Calculations on the Ni (111) surface (8.0 Å slab) with EAM (force field) yield a surface energy of 1.44 J/m2. In experiments on Ni (Fm-3m), the mean surface energy is 2.28 J/m² (crystal-vapor).